DFT results

| Formula | Space group | Case | Functional | Remark | Maximum zone-center phonon frequency (no LO-TO splitting) [1/cm] |
|---|---|---|---|---|---|
| K2PdS2 | Cmc21 | - | PBEsol | without LO-TO splitting | 327 |
| Ti2SnN | P63/mmc | - | MACE-MPA-0 (machine-learned potential) | without LO-TO splitting | 471 |
| Ca1 F6 Sn1 | #225 | - | PBEsol | without LO-TO splitting | 612 |
| Au5 V1 | #123 | - | HSE06 | not the ground state; doubtful; without LO-TO splitting | 239 |
| Ba1 In2 O4 | #141 | - | PBEsol | without LO-TO splitting | 579 |
| K4SeSO6 | P3m1 | -2% biaxial strain in the (0001) plane | PBEsol | without LO-TO splitting | 948 |
| Ni4 Pt1 | #87 | - | SevenNet-0 (machine-learned potential) | without LO-TO splitting | 230 |
| Ag1 Pd2 Zn1 | #225 | - | LDA | without LO-TO splitting | 212 |
| half-Heusler ZrIrAs | - | - | PBEsol | without LO-TO splitting | 219 |
| Ba2LaSbO6 | C2/m | - | r2SCAN+D3(BJ)-ATM | without LO-TO splitting | 727 |
| Be1 Te2 Zn1 | #122 | - | PET-OMat-S+D3(BJ) (machine-learned potential) | without LO-TO splitting | 492 |
| Ga5In3N8 | P3m1 | - | PBEsol | without LO-TO splitting | 706 |
| NaGeP | R3m | - | LDA | without LO-TO splitting | 370 |
| chalcopyrite AuInTe2 | - | - | PET-MAD-S 1.6+D3(BJ) (machine-learned potential) | without LO-TO splitting | 169 |
| Al3 In1 Sb4 | #38 | - | r²SCAN | without LO-TO splitting | 326 |
| Co1 Fe1 Ga1 V1 | #216 | +1.6% biaxial strain in the (001) plane | SevenNet-0 (machine-learned potential) | without LO-TO splitting | 202 |